formula	symmetry	theory	result
CaRu$_{2}$SiAs	No. 107	PBEsol with the coupling to phonons	electronic specific heat coefficient γ 9.56 mJ/(mol K²)
K$_{2}$PbCl$_{6}$ (potassium hexachloroplumbate)	No. 225	HSE06	computed band gap 2.22 eV
TaSiAs	No. 129	r2SCAN	magnetic moment 0.00 μB per atom
CuCoF$_{6}$	No. 150	r2SCAN	magnetic moment 0.00 μB per atom